the reaction Ti(CH3)Cp2* → Ti(CH3)(Cp)* + (Cp)* on Si/Ti-terminated Ti5Si3(0001) was studied in RPBE//rev-vdW-DF2 (remark: the program warned about an electronic state; an adsorbate's ring lies on the surface, and has nearly left its metal; an earlier saddle may be higher), where its activation barrier relative to the adsorbed reactant equals 0.44 eV.
Within HSE06 on r2SCAN geometries, an In atom (bonded to 5 O; 2.60 Å from the defect) at interstitial H (charge -1; as H on metal; nearest metals Ga at 1.6 Å, In at 2.6 Å, Ga at 2.7 Å, Zn at 2.7 Å and Ga at 2.8 Å) in a-In–Ga–Zn–O with cation ratio In:Ga:Zn = 2:1:1 (remark: such values missed their lab check, which had only other elements; a learned potential made the glass; usually not the lowest form at this charge) is found to have a ¹¹⁵In NQCC (C_Q) of -283 MHz.